Computed values

Calculations on Ca2Pt4Ga3As (P-4m2) with r²SCAN yield a density of states at the Fermi level with spin-orbit coupling of 0.30 per eV per atom.
Calculations on Y5GaSe5 (C2/m) with r2SCAN+rVV10 yield a compression modulus of 62 GPa.
With r²SCAN, we obtain for Ti2S3 (P-31c) an Im ε_inter at ħω = 0.5 eV of 28, an Im ε_inter at ħω = 0.75 eV of 25, an Im ε_inter at ħω = 1 eV of 25, an Im ε_inter at ħω = 1.25 eV of 15, an Im ε_inter at ħω = 1.5 eV of 9.2 and an Im ε_inter at ħω = 2 eV of 6.4.
Calculations on AgC12N2H8Cl (C2) with r2SCAN+rVV10 yield a compression modulus of 18 GPa.
Calculations on Eu3GdO4Cl4 (Pmm2) with r²SCAN yield a formation energy of -3.01 eV per atom.
Calculations on HfZrIr2 (Cmcm) with r²SCAN yield a Re ε_r at 633 nm wavelength of 5.6 and an imaginary part of the dielectric constant at a wavelength of 633 nm of 22.
Calculations on HfZr4Ru (C2/m) with r²SCAN yield a second-order elastic constant C46 of -9.2 GPa.
With r²SCAN, we obtain for Ag5S2F (Cm) an Im ε_inter at ħω = 0.5 eV of 1.4, an Im ε_inter at ħω = 0.75 eV of 4.8, an Im ε_inter at ħω = 1 eV of 8.0, an Im ε_inter at ħω = 1.25 eV of 8.7, an Im ε_inter at ħω = 1.5 eV of 7.3 and an Im ε_inter at ħω = 2 eV of 7.2.
Calculations on Na2MnO2 (C2/c) with r2SCAN+U yield an electron effective mass m* of 0.41 m0.
With r2SCAN+rVV10, we obtain for Rb3TeF (Pm-3m) an E_hull of 0.0 meV/atom, a cohesive energy (E_coh) of 3.12 eV per atom, a crystal density of 4.09 g cm⁻³ and a formation energy E_f calculated with spin–orbit coupling (SOC) of -1.939 eV per atom.
Calculations on Pd6Ag5Te (Immm) with r²SCAN yield a plasma frequency of 4.03 eV, a root-mean-square Fermi velocity of 5.93 ×10⁵ m/s, a resistivity–mean free path product (ρλ) of 19.0 ×10⁻¹⁶ Ω m², a lowest free-carrier plasma energy of 3.65 eV, a maximum plasma frequency of 4.54 eV and a ρ_0λ along the best axis of 16.2 ×10⁻¹⁶ Ω m².
With r²SCAN, we obtain for SrCaGe3 (Cmcm) a modulus of the calcium nuclear quadrupole coupling e²Qq/h of 0.622 MHz and a highest pure quadrupole resonance frequency of calcium of 0.126 MHz.